Calculations on Sr2MgPb2O7 in P-421m with SevenNet-0 (machine-learned potential) (remark: without LO-TO splitting) yield a highest phonon wavenumber at q = 0 (without LO–TO splitting) of 599 cm^-1. With GW (G0W0 from PBE), we obtain for the cadmium gallium oxide Cd2Ga2O5 in #164 (P = 4 GPa) a calculated band-gap energy of 1.57 eV.